Simulation summary

Q: What does r²SCAN+U give for CrAlBi2O6 in R3?
A: The enthalpy of formation is -2.10 eV/atom.